1. a 5-atom Sn cluster on hydroxylated α-Al2O3(0001), with 15.3 bridging OH per nm², lowest form found, unreacted with the surface: r2SCAN+rVV10 (remark: this method missed its lab check) average adatom–adatom binding energy per atom of the cluster, isolated-adatom reference (positive = attractive) 1.33 eV, E_b = (E_slab + n E_atom − E_cluster/slab)/n 2.70 eV, E_3 + E_2 − E_N (adsorbed clusters, N the total number of atoms) 2.74 eV